DFT results

crystal	space group	system	theory	result
L10 VIr(1 0 1) surface	-	17.4 Å film	r2SCAN+D3(BJ)-ATM	density of states within about 0.2 eV of the Fermi energy 0.663 states/eV per atom
Hf7Ti5N16	Pm	-	HSE06 hybrid DFT	formation energy per atom -1.60 eV atom⁻¹
Au2CuSn4(0 0 1) surface	C2/m	11.7 Å film	rev-vdW-DF2	density of states within about 0.2 eV of the Fermi energy 0.390 states/eV per atom
Ag6Cu	R-3	-	EAM (force field)	modulus of rigidity (Hill average) 33.76 GPa; E_VRH 92.14 GPa; C11 171.5 GPa; C12 90.48 GPa; C13 78.45 GPa; C33 182.1 GPa